When CaSbS3 (R-3) is calculated with HSE06+D3(BJ), the computed minimum vertical band gap is 2.637 eV.
When Y2Al3 (Cmcm) (lattice parameters set to Y2Ga3 values) is calculated with r²SCAN, the DOS near EF (about ±0.2 eV) is 0.634 states/eV per atom, the VRH shear modulus G is 47.41 GPa, the VRH-averaged elastic modulus E is 120.2 GPa, the νH is 0.268, the polycrystalline longitudinal elastic wave velocity vl is 6.202 km s⁻¹ and the vt (polycrystal) is 3.494 km s⁻¹.
We ran AM05 on K4InBrCl4 (Cm) ((001) in-plane biaxial strain of -2.4%) (remark: doubtful) and found that its effective mass of electrons is 0.59 m_0.
When Nb2V2C3 (C2/m) is calculated with HSE06, the computed electronic band gap is 0.00 eV.